DFT results

An O atom (bonded to 2 Ga and 1 Zn; 3.29 Å from the defect) at an O vacancy (charge 0; the missing O was bonded to 1 In and 3 Zn; nearest metals In at 1.4 Å, Zn at 1.7 Å, Zn at 2.1 Å, Zn at 2.4 Å and Ga at 3.7 Å) in amorphous InGaZnO4 (cooled at 270 K/ps) was studied in HSE06 on r2SCAN geometries (remark: such values missed their lab check; a learned potential made the glass), where its ¹⁷O quadrupolar coupling constant C_Q equals 5.27 MHz.

Within HSE06 on r2SCAN geometries, an O atom (neighbours In at 2.08 Å (which has 5 O), In at 2.16 Å (6 O), In at 2.19 Å (6 O); 2.93 Å from the defect) at an O vacancy holding one H (charge -1; as H on metal; the missing O was bonded to 1 In and 2 Ga; nearest metals Ga at 1.8 Å, In at 2.1 Å, Ga at 2.7 Å, In at 3.2 Å and Zn at 3.3 Å) in amorphous In-Ga-Zn oxide (In:Ga:Zn = 2:1:1) (remark: such values missed their lab check; a learned potential made the glass; it may ionize in a larger cell; metals trap two of the electrons, and in HSE06 such forms are almost never as stable as charge +1; includes a lasting rearrangement of the glass; the sign means little, as η is near 1) is found to have a ¹⁷O quadrupolar coupling constant C_Q of 5.76 MHz and an electric-field-gradient (EFG) asymmetry η of 0.98.

Within HSE06 on r2SCAN geometries, an O atom (bonded to 3 Ga; 2.46 Å from the defect) at interstitial H (charge +1; as a hydroxyl; nearest metals Ga at 2.4 Å, Zn at 2.5 Å, Ga at 2.9 Å, In at 3.0 Å and In at 3.0 Å) in amorphous indium gallium zinc oxide with an atomic ratio of In:Ga:Zn = 1:3:2 (remark: such values missed their lab check; a learned potential made the glass) is found to have a ¹⁷O quadrupolar coupling constant C_Q of 4.81 MHz.

Within LAK on r2SCAN geometries, an O atom (bonded to 3 In and 1 Ga at 1.93 to 2.29 Å) in amorphous indium gallium zinc oxide with an atomic ratio of In:Ga:Zn = 2:2:1 (defect-free, quenched sample 1) (remark: such values missed their lab check; a learned potential made the glass) is found to have a ¹⁷O quadrupolar coupling constant C_Q of 2.97 MHz.

An O atom (bonded to 4 In; 3.37 Å from the defect) at an O vacancy (charge +2; the missing O was bonded to 4 In; nearest metals In at 2.4 Å, Ga at 2.4 Å, In at 2.6 Å, In at 2.7 Å and In at 2.7 Å) in amorphous indium gallium zinc oxide with an atomic ratio of In:Ga:Zn = 3:1:1 was studied in HSE06 on r2SCAN geometries (remark: such values missed their lab check; a learned potential made the glass; the structure isn't a minimum in HSE06), where its ¹⁷O quadrupolar coupling constant C_Q equals -2.83 MHz.

An O atom (bonded to 1 Ga and 2 Zn; 2.55 Å from the defect) at an O vacancy holding one H (charge -1; as H on metal; the missing O was bonded to 2 Ga and 1 Zn; nearest metals Ga at 1.8 Å, Zn at 2.0 Å, Ga at 2.4 Å, Zn at 2.5 Å and Zn at 3.1 Å) in amorphous In-Ga-Zn oxide (In:Ga:Zn = 1:3:6) was studied in r2SCAN (remark: such values missed their lab check; a learned potential made the glass; it may ionize in a larger cell; metals trap two of the electrons, and in HSE06 such forms are almost never as stable as charge +1), where its ¹⁷O quadrupolar coupling constant C_Q equals 5.03 MHz and its electric-field-gradient (EFG) asymmetry η equals 0.45.

Within LAK on r2SCAN geometries, an O atom (bonded to 1 In and 2 Zn; to 1 In and 3 Zn without the defect; 2.51 Å from the defect) at an O vacancy holding one H (charge +1; as H on metal; the missing O was bonded to 3 In and 1 Zn; nearest metals Zn at 1.8 Å, In at 2.2 Å, In at 2.4 Å, In at 2.6 Å and In at 3.2 Å) in amorphous indium gallium zinc oxide with an atomic ratio of In:Ga:Zn = 2:1:2 (remark: such values missed their lab check; a learned potential made the glass) is found to have a ¹⁷O quadrupolar coupling constant C_Q of -2.62 MHz.

Within r2SCAN, an O atom (bonded to 3 Ga at 1.85 to 1.91 Å) (the higher in coupling of 2 such) in Ga₂O₃ in the amorphous state (defect-free, quenched sample 1) (remark: such values missed their lab check; a learned potential made the glass) is found to have a ¹⁷O quadrupolar coupling constant C_Q of 5.77 MHz and an electric-field-gradient (EFG) asymmetry η of 0.08.

Within LAK on r2SCAN geometries, an O atom (bonded to 3 In and 1 Zn; 2.18 Å from the defect) at interstitial H (charge +1; as a hydroxyl; nearest metals Zn at 2.2 Å, Zn at 2.5 Å, In at 2.6 Å, In at 2.7 Å and Ga at 2.9 Å) in amorphous indium gallium zinc oxide with an atomic ratio of In:Ga:Zn = 5:1:6 (remark: such values missed their lab check; a learned potential made the glass) is found to have a ¹⁷O quadrupolar coupling constant C_Q of 3.61 MHz.

Within HSE06 on r2SCAN geometries, an O atom (bonded to 1 In and 2 Zn; 2.22 Å from the defect) at an O vacancy (charge +2; the missing O was bonded to 2 In and 2 Ga; nearest metals Ga at 2.3 Å, In at 2.3 Å, Ga at 2.6 Å, In at 2.6 Å and In at 3.4 Å) in amorphous indium gallium zinc oxide with an atomic ratio of In:Ga:Zn = 4:2:3 (remark: such values missed their lab check; a learned potential made the glass; the sign means little, as η is near 1) is found to have a ¹⁷O quadrupolar coupling constant C_Q of -4.58 MHz.

Within HSE06 on r2SCAN geometries, an O atom (bonded to 4 In; 3.58 Å from the defect) at an O vacancy (charge 0; the missing O was bonded to 4 In; nearest metals In at 1.7 Å, In at 2.3 Å, In at 2.6 Å, In at 2.7 Å and Ga at 3.4 Å) in amorphous indium gallium zinc oxide with an atomic ratio of In:Ga:Zn = 10:1:1 (remark: such values missed their lab check; a learned potential made the glass; it may ionize in a larger cell) is found to have a ¹⁷O quadrupolar coupling constant C_Q of 2.43 MHz.

Within HSE06 on r2SCAN geometries, an O atom (bonded to 1 In, 1 Ga and 2 Zn at 1.83 to 2.27 Å) in amorphous indium gallium zinc oxide with an atomic ratio of In:Ga:Zn = 3:1:2 (defect-free, quenched sample 7) (remark: such values missed their lab check; a learned potential made the glass) is found to have a ¹⁷O quadrupolar coupling constant C_Q of -2.69 MHz.

Within HSE06 on r2SCAN geometries, an O atom (bonded to 4 In; 2.92 Å from the defect) at an O vacancy holding one H (charge -1; as H on metal; the missing O was bonded to 2 In, 1 Ga and 1 Zn; nearest metals Ga at 2.0 Å, In at 2.2 Å, In at 2.2 Å, Zn at 2.3 Å and In at 3.4 Å) in amorphous In-Ga-Zn oxide (In:Ga:Zn = 5:1:3) (remark: such values missed their lab check; a learned potential made the glass; it may ionize in a larger cell; metals trap two of the electrons, and in HSE06 such forms are almost never as stable as charge +1) is found to have a ¹⁷O quadrupolar coupling constant C_Q of -2.43 MHz.

Within HSE06 on r2SCAN geometries, an O atom (bonded to 1 In, 1 Ga and 1 Zn; 3.83 Å from the defect) at interstitial H (charge -1; as a hydroxyl; nearest metals Zn at 2.5 Å, Zn at 2.6 Å, In at 2.7 Å, In at 2.8 Å and Zn at 2.9 Å) in amorphous indium gallium zinc oxide with an atomic ratio of In:Ga:Zn = 1:1:4 (remark: such values missed their lab check; a learned potential made the glass; it may ionize in a larger cell; metals trap two of the electrons, and in HSE06 such forms are almost never as stable as charge +1) is found to have a ¹⁷O quadrupolar coupling constant C_Q of -3.18 MHz.

Within HSE06 on r2SCAN geometries, an O atom (bonded to 4 In; 2.73 Å from the defect) at an O vacancy holding two H (charge +2; as one H on metal and a hydroxyl; the missing O was bonded to 2 In and 2 Zn; nearest metals Zn at 2.0 Å, In at 2.1 Å, In at 2.6 Å, Zn at 3.0 Å and Zn at 3.0 Å) in a-In-Zn-O (cation ratio In:Zn = 1:2) (remark: such values missed their lab check; a learned potential made the glass) is found to have a ¹⁷O quadrupolar coupling constant C_Q of 4.67 MHz.